DFT results

compound & system & theory & remark & result \\
\hline
amorphous gallium-zinc oxide (5:1 Ga:Zn) & O atom (bonded to 2 Ga and 2 Zn; to 2 Ga and 1 Zn without the defect; 3.17 Å from the defect) at an O vacancy with one H 3.9 Å away (charge +1; as H on metal; the missing O was bonded to 3 Ga; the metals nearest to the vacant site are Ga at 1.8 Å, Ga at 2.1 Å, Ga at 2.4 Å, Ga at 2.9 Å and Ga at 3.2 Å) & r²SCAN & such values missed their lab check; a learned potential made the glass & quadrupole coupling C_Q of ¹⁷O 3.73 MHz; field-gradient asymmetry η 0.87 \\
Au solute at the Σ9(221)[1-10] STGB in bcc Mo & 1 solute atom per 0.89 nm² & r²SCAN & only its sign was checked against measurements & Rice-Wang change in the work of separation per solute atom (negative if embrittling) (solute at its most stable site on either fracture surface) -0.89 eV; change in the work of separation per area (solute at its most stable site on either fracture surface) -0.16 J/m² \\
amorphous InGaZnO4 & Ga atom (bonded to 5 O; 3.45 Å from the defect) at an O vacancy with one H 4.1 Å away (charge -1; as H on metal; the missing O was bonded to 2 Ga and 1 Zn; the metals nearest to the vacant site are In at 2.0 Å, In at 2.1 Å, In at 2.4 Å, Ga at 2.8 Å and Ga at 3.5 Å) & LAK on r2SCAN geometries & such values missed their lab check; a learned potential made the glass; it may ionize in a larger cell; metals trap two of the electrons, and in HSE06 such forms are almost never as stable as charge +1 & quadrupole coupling C_Q of ⁷¹Ga -13.4 MHz \\
reaction HI* + O* → OH* + I* on Sc/Si-terminated ScSi(010) (axes c < a < b) & - & harmonic transition-state theory on rev-vdW-DF2 & this method missed its lab check on barriers & log10 of the forward rate constant in s⁻¹ (200 °C, per site at unit coverages) 12.4; log10 of the forward rate constant in s⁻¹ (300 °C, per site at unit coverages) 12.4; log10 of the forward rate constant in s⁻¹ (400 °C, per site at unit coverages) 12.3; log10 of the backward rate constant in s⁻¹ (300 °C, per site at unit coverages) -6.2 \\